Calculated properties

| formula | space group | theory | magnetic moment [Bohr magnetons per atom] |
|---|---|---|---|
| C12H14N2O10U | #2 | r²SCAN+rVV10 | 0.00 |
| KAgCoBr4 | #82 | r²SCAN+U+rVV10 | 0.43 |
| K2MgUS4 | #10 | r²SCAN+rVV10 | 0.25 |
| RbFeBr4 | #11 | r²SCAN+U+rVV10 | 0.00 |
| Na4NiPoO6 | P-1 | r²SCAN+U | 0.17 |
| Hf2NiRu | #123 | r2SCAN | 0.00 |
| SrScAs | P4/nmm | r²SCAN+rVV10 | 0.31 |
| YbAcS3 | #63 | r2SCAN | 0.00 |